Computed values

According to r2SCAN meta-GGA, orthorhombic ordered Cd₀.₇₅Zn₀.₂₅Te (space group Pmc2₁) has a calculated largest E_g near the Fermi energy of 1.280 eV and a calculated HOMO-LUMO energy gap ΔE_HL of 1.280 eV.